We ran r²SCAN+rVV10 on BaAg2SiTe3S (#8) and found that its splitting of the top two valence bands is 1.09 eV.